Simulation summary

Compound & Symmetry & System & Theory & Density of states within about 0.4 eV of the Fermi level [states/eV per atom] \\
\hline
WNbS$_4$ & P1 & neutral vacant niobium site (Va$_{Nb}$), supercell size: 36 atoms & HSE12s & 0.404 \\